First-principles data

GeTe, film, in (11-20) orientation,, approx. thickness 13 Å, Cd instead of the outermost Ge; DFT (LDA); electron affinity: 4.48 eV
orthorhombic Zn3S2Se [Imm2], (010) facet, 17.3 Å thick layer; DFT-r2SCAN; electron affinity: 3.56 eV
tetragonal SnS2 [I-42d], (110) facet, 8.7 Å thick layer; r2SCAN+rVV10; electron affinity: 4.78 eV; vs experimental value: SnS2 (P-3m1): electron affinity 4.2 eV
rhombohedral SnSb2Te4 [R-3m], isolated sheet, 1 ML; LAK; electron affinity: 4.00 eV
In2AlPSb2 [Imm2], (010) surface, 4.4 Å film; DFT-HSE06; electron affinity: 3.65 eV
orthorhombic Bi2S3, isolated sheet, 2 layers thick; PBE+D3(BJ); electron affinity: 4.15 eV
Cr4SO3Br4, isolated sheet; rev-vdW-DF2 (remark: doubtful); electron affinity: 5.27 eV
orthorhombic YScInN3 [Imm2], (010) facet, 4.7 Å thick layer; DFT-PBE; electron affinity: 2.46 eV
wurtzite ZnSe [P63mc], (10-10) surface, 3.4 Å film; DFT (LDA); electron affinity: 3.41 eV; vs experimental value: ZnSe (F-43m): electron affinity 3.9 eV
trigonal GaAl2PAs2 [P3m1], (11-20) facet, 4.0 Å thick layer; HSE06@PBE; electron affinity: 3.42 eV
GeSb2STe3 [R3m], sheet, 1 layer; r2SCAN+rVV10 (remark: doubtful); electron affinity: 4.93 eV
rhombohedral ordered Mg0.5Zn0.5O [R-3m], (11-20) facet, 4.5 Å thick layer; HSE06@PBE; electron affinity: 3.73 eV
In2S3 [R-3c], (0001) surface, 6.0 Å film; DFT (LDA); electron affinity: 5.07 eV
rhombohedral B2NP [R3m], (11-20) facet, 5.8 Å thick layer; DFT-r2SCAN; electron affinity: 4.08 eV
monoclinic BiSbSeTe2 [Pm], isolated sheet, 1 ML; r2SCAN+D3(BJ) (remark: doubtful); electron affinity: 4.31 eV
InAgTe2 [P-421m], (100) surface, 11.0 Å film; DFT-r2SCAN; electron affinity: 4.74 eV
hexagonal GeO2, (0001) facet, 7.5 Å thick layer; DFT (LDA); electron affinity: 5.67 eV
monoclinic CrPS4 [C2/m], isolated sheet, 2 layers thick; rev-vdW-DF2; electron affinity: 5.25 eV
Sn2SSe [Pmc21], sheet, 3 layers; DFT-r2SCAN (remark: doubtful); electron affinity: 3.62 eV
Ge2PBr, neutral Ge vacancy (5-fold site) in a sheet, under +2% of biaxial strain in its plane, 32-atom cell; PW91 (remark: doubtful); electron affinity: 5.33 eV
MgCdSTe [P3m1], (11-20) surface, 4.3 Å film; DFT-PBEsol; electron affinity: 3.44 eV
Al4Te2SeS, As substituting for S in a sheet, 1 in 4; DFT (LDA) (remark: doubtful); electron affinity: 5.19 eV
tetragonal YSc2InN4 [I-4m2], (100) facet, 6.9 Å thick layer; DFT-PBE; electron affinity: 2.83 eV
BiSbSe3 [Cm], sheet, 1 layer; HSE06@PBE (remark: doubtful); electron affinity: 4.73 eV